| Formula | Space group | Method | Result |
|---|---|---|---|
| Sr2CmNbO6 | P21/c | r2SCAN | Cm spin moment magnitude (with SOC) 6.15 μB |
| Na2YPaSe4 | P2/m | r²SCAN+rVV10 | Pa spin moment magnitude (with SOC) 1.22 μB |